* hydrogen interstitial near the interface between monoclinic ZrO2(001) and amorphous SiO2, z = 1.5 Å into a-SiO2 (z = 0 at interface 1), nearest bonded atoms 1 O at q = +1 and 1 Si at q = -1: HSE06 hybrid DFT (remark: one site in one model; one charge is only metastable; includes a wider rearrangement of the stack; the H stays a proton, with its electrons on the stack's own atoms; not converged with the cell's size; its depth differs with its charge; this method missed its lab check) defect level (+1/0) measured from the valence band edge of monoclinic ZrO2 5.35 eV, depth of the (+1/0) transition level below the m-ZrO2 conduction-band edge -0.14 eV, thermodynamic charge-state transition energy (+1/0) measured from the valence band top of amorphous SiO2 5.89 eV, trap depth below the conduction band of amorphous SiO2, +1/0 transition 1.58 eV